crystal; space group; case; theory; density of states within about 0.2 eV of the Fermi energy [states/eV per atom]
(010) Ba₂PtAuAl₄ surface; Amm2; 8.5 Å film; r²SCAN; 0.480
(110) BaAg₂Sb₂ surface; P4/nmm; 4.8 Å film; optB88-vdW; 0.473
(001) ZrTiPd surface; P4/nmm; 10.5 Å film; LDA; 1.910
Ni3ZnAl2; P4/mmm; (110) surface, 4.1 Å film; HSE06; 0.431